Simulation summary

r²SCAN run on SrLaCrO₄ (I4mm) finished: density = 6.13 g/cm³, energy above competing phases = -25 meV/atom, cohesive energy = 6.09 eV/atom
r²SCAN run on LuCuSi (P6₃/mmc) finished: density = 8.44 g/cm³, energy above competing phases = 20 meV/atom, cohesive energy = 4.97 eV/atom, states at Fermi level = 0.37 per eV per atom
r²SCAN run on NaTi₂VSe₄ (C2/m) finished: density = 5.14 g/cm³, energy above competing phases = 58 meV/atom, cohesive energy = 4.38 eV/atom, states at Fermi level = 0.10 per eV per atom
r2SCAN+rVV10 run on BaThO3 (Imma) finished: density = 7.64 g/cm³, energy above competing phases = 21 meV/atom, cohesive energy = 7.10 eV/atom; vs experiment: BaThO3 (perovskite type): density 7.68 g/cm³ (X-ray cell volume)
r2SCAN+rVV10 run on ReTe₂ (P-1) finished: density = 9.47 g/cm³, cohesive energy = 4.44 eV/atom; vs experiment: ReTe2 (orthorhombic, Pbca): density 9.712 g/cm³ (X-ray density)
r²SCAN run on Cs₃CuBr₂F₃ (P-1) finished: density = 4.05 g/cm³, energy above competing phases = 37 meV/atom, cohesive energy = 3.42 eV/atom
r²SCAN run on NaLa3Se5 (P63/mcm) finished: density = 5.86 g/cm³, energy above competing phases = 71 meV/atom, cohesive energy = 4.97 eV/atom
r²SCAN run on Co₇Mo₉N₁₆ (P-3m1) finished: density = 8.10 g/cm³, energy above competing phases = 26 meV/atom, cohesive energy = 5.38 eV/atom, states at Fermi level = 0.17 per eV per atom
optB86b-vdW run on TlYF6 (Amm2) finished: density = 6.99 g/cm³
r²SCAN run on Sm₇Hg₆Si₂ (I4/mmm) finished: density = 9.70 g/cm³, energy above competing phases = 155 meV/atom, states at Fermi level = 0.68 per eV per atom
r2SCAN+U run on Li₃CrCl₆ (C2/m) finished: density = 2.37 g/cm³, energy above competing phases = 37 meV/atom
r²SCAN run on FeAg₇O₂ (R-3m) finished: density = 9.12 g/cm³, energy above competing phases = 15 meV/atom, cohesive energy = 3.48 eV/atom, states at Fermi level = 0.23 per eV per atom
r²SCAN run on NaLiGd₂O₄ (P2/c) finished: density = 6.14 g/cm³, energy above competing phases = 22 meV/atom, cohesive energy = 5.75 eV/atom
GGA-PBE run on Cr₂PtAu (P4/mmm) finished: density = 13.62 g/cm³, energy above competing phases = 46 meV/atom, cohesive energy = 4.33 eV/atom, states at Fermi level = 0.68 per eV per atom
r2SCAN+U run on Cr2VO5 (P-1) finished: density = 4.87 g/cm³, energy above competing phases = 9 meV/atom
r²SCAN run on Y2ScH6 (I4/mmm) finished: density = 3.90 g/cm³, energy above competing phases = 17 meV/atom, cohesive energy = 3.69 eV/atom, states at Fermi level = 0.23 per eV per atom
r²SCAN run on Tm₂CO (C2/c) finished: density = 10.62 g/cm³, states at Fermi level = 0.046 per eV per atom
r²SCAN run on palmierite-type Ba3Nb2O8 (R-3m) finished: density = 5.32 g/cm³, energy above competing phases = 24 meV/atom, cohesive energy = 6.35 eV/atom
r²SCAN run on Zr₂Pd₃AgIn₂ (R3m) finished: density = 9.59 g/cm³, cohesive energy = 4.53 eV/atom, states at Fermi level = 0.59 per eV per atom
r2SCAN+U run on VTcO₄ (I4₁md) finished: density = 5.62 g/cm³, energy above competing phases = -10 meV/atom, states at Fermi level = 0.05 per eV per atom
r2SCAN+D3 run on Mg(OH)₂ (Pmn2₁) finished: density = 2.57 g/cm³, energy above competing phases = 54 meV/atom; vs experiment: Mg(OH)2 (brucite, P-3m1): density 2.39 g/cm³
GGA-PBE run on Cu₂GeSe₃ (C2) finished: density = 5.33 g/cm³, energy above competing phases = 66 meV/atom, cohesive energy = 3.29 eV/atom, states at Fermi level = 0.41 per eV per atom; vs experiment: Cu2GeSe3 (Imm2): density 5.65 g/cm³
r²SCAN run on LiScAgSi₂ (I-4m2) finished: density = 4.36 g/cm³, energy above competing phases = 43 meV/atom, cohesive energy = 3.97 eV/atom, states at Fermi level = 0.24 per eV per atom
GGA-PBE run on Bi2Si2O7 (P-1) finished: density = 6.23 g/cm³, energy above competing phases = 35 meV/atom, cohesive energy = 5.35 eV/atom